{"compound": "Cl6SnV", "space_group": "P-31c", "method": "r2SCAN+SOC", "MAE density [MJ/m³]": 0.016, "magnetic anisotropy ΔE [meV per magnetic atom]": 0.020}